Simulation summary

Ti2CS (P63/mmc), neutral C interstitial, 32-atom cell by SCAN → mean density of states in a window of roughly ±0.4 eV centred on EF 0.332 states/eV per atom
Ba2NbZrO6 (barium niobium zirconium oxide) (#123), silver substitutional on barium, 1 in 8 by DFT (PBEsol) → mean density of states in a window of roughly ±0.4 eV centred on EF 0.175 states/eV per atom
intermetallic Ti2CuAl (#123), neutral antisite copper on the titanium sublattice (next to 8 Al and 4 Ti), 32-atom cell by DFT (r2SCAN) → mean density of states in a window of roughly ±0.4 eV centred on EF 0.913 states/eV per atom
intermetallic RuCoNiAl3 (#156), palladium substitutional on ruthenium, 25% Pd by TPSS → mean density of states in a window of roughly ±0.4 eV centred on EF 0.467 states/eV per atom
TaWN2 (tantalum tungsten nitride) (#25), oxygen substitutional on nitrogen (site 2 of 6), 8.33% O by DFT (PBEsol) → mean density of states in a window of roughly ±0.4 eV centred on EF 0.411 states/eV per atom
Pt3Ga (R-3m) by DFT (PBEsol) → mean density of states in a window of roughly ±0.4 eV centred on EF 0.566 states/eV per atom
intermetallic CaIn (#139), neutral carbon at an interstitial site, 32-atom cell by DFT (PBEsol) → mean density of states in a window of roughly ±0.4 eV centred on EF 0.477 states/eV per atom
Sc5Ta5Ge6 (scandium tantalum germanide) (#6), neutral tantalum vacancy defect (site 1 of 4), 32-atom cell by DFT (PBE) → mean density of states in a window of roughly ±0.4 eV centred on EF 0.642 states/eV per atom
Si2CGe (#156), boron substitutional on carbon (site 1 of 2), 1 in 8 by DFT (PBEsol) → mean density of states in a window of roughly ±0.4 eV centred on EF 0.150 states/eV per atom
Heusler TiFe2Sn (Fm-3m), neutral Sn-on-Ti antisite, 32-atom cell by DFT (r2SCAN) → mean density of states in a window of roughly ±0.4 eV centred on EF 0.319 states/eV per atom
W3MoTe7Se (#6) by PBE+D3(BJ) → mean density of states in a window of roughly ±0.4 eV centred on EF 0.308 states/eV per atom, E_mix (ref. W3MoTe8 and W3MoSe8, both Pm) 18.98 meV per atom
Heusler LiAg2In (#225) by DFT (PBE) → mean density of states in a window of roughly ±0.4 eV centred on EF 0.291 states/eV per atom
TaMoC2 (tantalum molybdenum carbide) (#187) by DFT (LDA) → mean density of states in a window of roughly ±0.4 eV centred on EF 0.527 states/eV per atom
Nb3InN4 (niobium indium nitride) (#221) by DFT (PBE) → mean density of states in a window of roughly ±0.4 eV centred on EF 0.568 states/eV per atom
Ba5Si3 (barium silicide) (#130), gallium substitutional on silicon (next to 1 Si), 1 in 12 by DFT (PBEsol) → mean density of states in a window of roughly ±0.4 eV centred on EF 0.689 states/eV per atom
MoTaS2Se2 (#187) by rev-vdW-DF2 (remark: doubtful) → mean density of states in a window of roughly ±0.4 eV centred on EF 0.401 states/eV per atom